zinc-blende silicon carbide, Fe on the C site (Fe_C), neutral, Fe relaxed off the site, like an interstitial beside a vacancy / HSE06 (partly with r2SCAN force constants) + T-matrix and Boltzmann transport (remark: the same calculation in r2SCAN missed its lab check; may not be converged in the phonon mesh; rough, as it's largely extrapolated to long waves; from a small supercell, whose images affect the defect strongly) / lattice thermal conductivity at 300 K (1e21 defects/cm³): 66.9 W/(m K)